Calculations on the gas-phase ion-pair formation e⁻ + GaCl2(NH3) → GaCl2⁻ + NH3⁺ + e⁻ with B2GP-PLYP-D3(BJ)//ωB97X-D3(BJ) (remark: not checked against measurements) yield a minimum energy thermochemically required for the reaction at 0 K of 7.95 eV.

Calculations on the gas-phase ion-pair formation e⁻ + SiH2(PMe3) → SiH2⁻ + PMe3⁺ + e⁻ with r2SCAN-D4//ωB97X-D3(BJ) (remark: not checked against measurements) yield a minimum energy thermochemically required for the reaction at 0 K of 8.06 eV.

With r2SCAN-D4//ωB97X-D3(BJ), we obtain for the gas-phase ion-pair formation e⁻ + Nb(NtBu)(NEt2)3 → Nb(NEt2)3⁺ (rearranged) + NtBu⁻ + e⁻ (remark: not checked against measurements) a minimum energy thermochemically required for the reaction at 0 K of 9.98 eV.

Calculations on the gas-phase electron-impact dissociative ionization e + AlCl2(PH3) → AlCl2⁺ + PH3 + 2e with B2GP-PLYP-D3(BJ)//ωB97X-D3(BJ) (remark: not checked against measurements) yield a minimum energy thermochemically required for the reaction at 0 K of 8.37 eV.

Calculations on the gas-phase dissociative ionization e⁻ + TeH(OSiMe3) → TeH + OSiMe3⁺ (rearranged) + 2 e⁻ with ωB97M-V//ωB97X-D3(BJ) (remark: not checked against measurements) yield a minimum energy thermochemically required for the reaction at 0 K of 8.53 eV.

Calculations on the gas-phase dissociative electron attachment e⁻ + n-C4F9 → n-C3F7 + CF2⁻ (parent molecule: nonafluorobutyl radical) with PBE0-D3(BJ)//ωB97X-D3(BJ) (remark: not checked against measurements) yield a minimum energy thermochemically required for the reaction at 0 K of 2.02 eV.

With B2GP-PLYP-D3(BJ)//ωB97X-D3(BJ), we obtain for the gas-phase dissociative electron attachment e⁻ + Nb(OEt)3 → Nb(OEt)2 + OEt⁻ (remark: not checked against measurements) a minimum energy thermochemically required for the reaction at 0 K of 2.66 eV.

Calculations on the gas-phase dissociative ionization e⁻ + Ge(OMe) → Ge + OCH3⁺ (rearranged) + 2 e⁻ with PBE0-D3(BJ)//ωB97X-D3(BJ) (remark: not checked against measurements; an atom's spin-orbit lowering may be too small) yield a minimum energy thermochemically required for the reaction at 0 K of 10.91 eV.